Calculated properties

AlB4N5 [I-4m2], -2.25% biaxial strain in the (001) plane, other dimensions held; r²SCAN; lowest optical phonon at the zone centre (negative if imaginary): 250.8 cm⁻¹; mean electronic relative permittivity: 4.502; long-wavelength refractive index (mean over directions): 2.122; birefringence (extraordinary less ordinary index): 0.026
tungsten sulfide WS [#109], at the lattice parameters of NbS; r²SCAN; lowest optical phonon at the zone centre (negative if imaginary): -34.42 cm⁻¹
barium tantalum tin oxide Ba2TaSnO6 [#123]; r²SCAN; lowest optical phonon at the zone centre (negative if imaginary): 64.15 cm⁻¹
intermetallic Sc2MnFeAu8 [#139]; r²SCAN; lowest optical phonon at the zone centre (negative if imaginary): 40.42 cm⁻¹
LaHCl2 [#160]; r2SCAN+D3(BJ); lowest optical phonon at the zone centre (negative if imaginary): 149.2 cm⁻¹
intermetallic IrRhZnAl [#216], biaxially strained by -1.6% in the (110) plane; r²SCAN; lowest optical phonon at the zone centre (negative if imaginary): 180.4 cm⁻¹
intermetallic Fe2MnPd [#65]; r²SCAN (remark: not the ground state; doubtful); lowest optical phonon at the zone centre (negative if imaginary): 81.53 cm⁻¹
Sn2Ti3S5Se5 [#156], 8 GPa; r2SCAN+D3(BJ); lowest optical phonon at the zone centre (negative if imaginary): 26.99 cm⁻¹
cadmium gallium oxide CdGa2O4 [#227], at the lattice parameters of ZnGa2O4; r²SCAN; lowest optical phonon at the zone centre (negative if imaginary): 134.2 cm⁻¹
MgCd2S2Te [#44]; LDA; lowest optical phonon at the zone centre (negative if imaginary): 45.76 cm⁻¹
TiCrNiAl [F-43m], -1.2% uniaxial strain along [001]; r²SCAN; lowest optical phonon at the zone centre (negative if imaginary): 143.1 cm⁻¹
InBSb2 [P-4m2], -1% uniaxial strain along [100]; PBEsol; lowest optical phonon at the zone centre (negative if imaginary): 20.88 cm⁻¹
PtCuAl [Imm2]; EAM (force field) (remark: doubtful: it relaxed to a cell whose proportions differ from the given one's by over 8%); lowest optical phonon at the zone centre (negative if imaginary): 102.8 cm⁻¹
AlB2N3 [Cmc21]; r²SCAN; lowest optical phonon at the zone centre (negative if imaginary): 224.4 cm⁻¹; mean lattice thermal conductivity at 300 K: 118.4 W/(m K); mean lattice thermal conductivity at 300 K with a single isotope of each element: 124.6 W/(m K)
Ga2InNAs2 [#44]; PET-OMAD-S (machine-learned potential); lowest optical phonon at the zone centre (negative if imaginary): 55.09 cm⁻¹
Ga3TeSe2 [Cm], +1% biaxial strain in the (001) plane; PET-OMAD-S+D3(BJ) (machine-learned potential); lowest optical phonon at the zone centre (negative if imaginary): 45.34 cm⁻¹
intermetallic Rh2In3 [#164], 16 GPa; vdW-DF-cx; lowest optical phonon at the zone centre (negative if imaginary): 123.7 cm⁻¹
Hg3NBr3 [#6]; PBEsol; lowest optical phonon at the zone centre (negative if imaginary): 13.31 cm⁻¹
HfAg2In [F-43m]; PET-OMAD-S (machine-learned potential); lowest optical phonon at the zone centre (negative if imaginary): 97.34 cm⁻¹
magnesium mercury sulfide MgHgS2 [#166], 6 GPa; PBEsol; lowest optical phonon at the zone centre (negative if imaginary): 73.56 cm⁻¹
HgAg2GeTe4 [#82], biaxially strained by +1.5% in the (001) plane; MACE-MPA-0 (machine-learned potential); lowest optical phonon at the zone centre (negative if imaginary): 26.86 cm⁻¹
Zn3CaS2Se2 [#38]; PBEsol; lowest optical phonon at the zone centre (negative if imaginary): -38.07 cm⁻¹
intermetallic BaMgPd2Cd2 [#164]; r²SCAN; lowest optical phonon at the zone centre (negative if imaginary): 45.51 cm⁻¹
Zn2BeHgS2Se2 [#3], [001], [010] shear strain component = +4.5%; PET-MAD-S 1.6 (machine-learned potential); lowest optical phonon at the zone centre (negative if imaginary): 45.12 cm⁻¹